tungsten trisulphide (space group P6/mmm) by optB88-vdW (remark: doubtful) → total energy with respect to the P4/nmm structure 31.58 meV atom⁻¹